PBE activation and segregation energies in a Korhonen-type stress, solute and void model gives Cu with 0.15% Zr, 120 nm grains and Σ5(310) boundaries a log10 of the lifetime in hours of 6.39.
r2SCAN+rVV10 gives Ge3S4F4 in P-4, no. 81 a density of 3.28 g/cm³, an energy above competing phases of 21 meV/atom and a cohesive energy of 3.92 eV/atom.
BEEF-vdW gives Zr2HSe in P3m1, no. 156 a net magnetic moment of 0.0 μB per atom.
DFT-r2SCAN predicts that Na5Sr2Sb3 in I4/mmm, no. 139 has an electronic permittivity by r2SCAN of 7.93.